Calculated properties

crystal, space group, theory, result
Ag1 P1 S1, No. 62, r2SCANh, calculated lowest direct bandgap 1.02 eV; calculated band gap including spin-orbit coupling 0.87 eV; density 4.56 g cm⁻³; E_hull (compound itself excluded from the hull) 40 meV/atom
As3 Bi1 Cd2 Si2, No. 5, HSE06, calculated lowest direct bandgap 0.65 eV; density 5.70 g cm⁻³; E_hull (compound itself excluded from the hull) 79 meV/atom